{"formula": "anatase TiO2(001), initially bare, in which S has replaced 0.8 O nm⁻²", "case": "in-plane supercell area: 1.28 nm2", "xc": "RPBE//r2SCAN+rVV10", "remark": "the starting surface has a lower form", "shift of the vacuum level from the unmodified surface (against the potential deep in the slab) [eV]": 0.34}
{"formula": "tetragonal GeO2", "case": "substitutional Mn impurity at the Ge site", "xc": "DD-RSH-CAM", "remark": "this method missed its lab check on levels", "emission width at 300 K (electron capture at charge 0) [eV]": 0.84}
{"formula": "4H-SiC", "case": "complex formed by a substitutional vanadium impurity at the Si site and a native C interstitial, 4H polytype, charge +2, Cs symmetry, local vibrational mode: the highest of 3 found about its light atoms", "xc": "r²SCAN", "remark": "further local modes may be missing", "isotope shift of the harmonic wavenumber (¹³C in place of ¹²C at the defect's C) [cm-1]": -35.1, "isotope shift of the harmonic wavenumber (¹³C in place of ¹²C at a C 1.44 Å from the defect's C) [cm-1]": -10.6}
{"formula": "defective rutile TiO2 with 4 Ti substituted by V and 1 additional Ti atom removed in a cell of 16 formula units", "case": "lowest-energy arrangement identified, unstressed, C2, a ≤ b in the ideal rutile setting, single-domain constant-strain response at 0 K", "xc": "LDA", "remark": "the same calculation in r2SCAN+rVV10 missed its lab check; a very soft mode makes the permittivity uncertain along one axis; functionals disagree on how polar it is; the cell is polar, so this may be a frozen ferroelectric's response; undoped rutile TiO2 comes out much too soft", "mean static permittivity": 293, "static permittivity along a": 351, "static permittivity along b": 351, "static permittivity along c": 177}
{"formula": "Ru", "sg": "P63/mmc", "case": "in tension along [2-1-13], other stresses relaxed", "xc": "r²SCAN", "remark": "this method missed its lab check; in r2SCAN an instability sets in before the peak", "ideal tensile strength (first peak of the true stress) [GPa]": 32.1, "ratio of the ideal strength to the Young's modulus": 0.061}
{"formula": "LaAlO3 in the amorphous state", "case": "one Ar atom, most stable site in a single supercell, center 2.12 Å from the nearest unperturbed host atom, shortest guest–host distance d(Ar–O) = 2.85 Å, static", "xc": "r2SCAN+rVV10", "remark": "a learned potential made the glass; bonds of the glass change; counted from a lower form of the glass; a structure isn't fully relaxed", "Bader charge of Ar [e]": -0.03, "largest displacement of an atom of the glass [Å]": 1.30, "strain energy of the glass [eV]": 0.32}
{"formula": "NiSi", "sg": "Pnma", "case": "interstitial H paired with Pt substituting for Ni, MnP prototype, 96-site supercell, pair distance 3.38 Å, 1 common host neighbour, H coordinated by 3 Ni and 2 Si", "xc": "r²SCAN", "remark": "not checked against measurements", "binding energy (positive if they attract) [eV]": 0.026}
{"formula": "amorphous oxide of In and Zn in the atomic ratio 5:1", "case": "nearest metal to an H on metal at an O vacancy holding one H (charge +1)", "xc": "r2SCAN ΔSCF", "remark": "not checked against measurements; a learned potential made the glass; some sites include a lasting rearrangement of the glass", "scatter (1σ) of the core-level In 3d binding-energy shift (over 14 sites where that is In) [eV]": 0.23, "scatter (1σ) of the core-level Zn 2p binding-energy shift (over 7 sites where that is Zn) [eV]": 0.08}